{"formula": "silicon carbide", "sg": "No. 194", "xc": "DFT (LDA)", "remark": "doubtful: it includes the strain energy of another functional's geometry", "relative energy E_rel (reference: P3m1 structure) [meV per atom]": 772.8}